Computed values

Calculations on MgB4 (space group No. 62) with r²SCANh yield a calculated band gap E_g of 0.8 eV.

With DFT-PBEsol, we obtain for SnHf2GeO8 (space group No. 119) (sheared by +0.75% between the [110] and [001] axes) an electron effective mass of 0.41 m₀.

With DFT-r2SCAN, we obtain for Mo2W3Nb3 (space group No. 35) (ε = +3% along [100], all other strain components zero) a near-Fermi-level density of states (DOS, window half-width ≈ 0.2 eV) of 0.582 states/eV per atom, a ΔE vs. the undeformed cell of 18.49 meV per atom and an axial stress under uniaxial loading (tensile positive) of 11.43 GPa.

With DFT-HSE06, we obtain for Hf3Y4Si3O18 (space group No. 8) (remark: doubtful: it includes the strain energy of another functional's geometry) a formation enthalpy of -3.4 eV atom⁻¹.

Calculations on AlCuPtSc (space group No. 216) with DFT-PBEsol yield an elastic stiffness coefficient c44 of 56.34 GPa, an isotropic Poisson ratio (VRH) of 0.376, a polycrystalline longitudinal sound velocity of 4.684 km/s, a S-wave velocity of the polycrystalline material of 2.090 km/s and an elastic Debye temperature θ_D of 283.8 K.

Calculations on Zr2HfBa3As6 (space group No. 12) (with the lattice vectors of Ba3HfZr2P6) with r²SCAN+SOC yield a near-Fermi-level density of states (DOS, window half-width ≈ 0.4 eV) of 0.165 states/eV per atom.

Calculations on LiNbPt2 (space group P4/mmm) with PBEsol+DMFT yield a calculated band gap E_g of 0.0 eV.

With r²SCAN+D3(BJ), we obtain for Zr3Se5Te (space group No. 146) (ε_biax = -4.5% in the (0001) plane, all other strains zero) an average nearest-neighbor distance of 2.675 Å, a shortest center-to-vertex distance in the Te coordination polyhedron of 2.861 Å and a maximum first-shell bond length around tellurium of 2.861 Å.